First-principles data

Compound, Space group, Case, Theory, Result
CdY2SiO6, "R-3, No. 148", -, sX-LDA, computed lowest direct band-gap energy E_dir 5.373 eV
LaO2, "C2/m, No. 12", -, CAM-B3LYP, computed lowest direct band-gap energy E_dir 9.030 eV
RbTlPdF3Br, Pm, +2% biaxial strain in the (001) plane, DD-r2SCANH, computed lowest direct band-gap energy E_dir 4.626 eV
ordered FeAl1.5Ga0.5, "C2, No. 5", +0.5% biaxial strain in the (001) plane, HSE06, computed lowest direct band-gap energy E_dir 1.106 eV; total energy per atom referenced to zero strain 0.634 meV per atom; ⟨σ∥⟩ (tension positive) 1.621 GPa